crystal  space group  method  compression modulus [GPa]
Cd7 Co1 Cu16 S16 Sn8 Te16  Fmm2, #42  r2SCAN+rVV10  61
Cd1 Eu3 O1  Pm-3m, #221  r²SCAN  47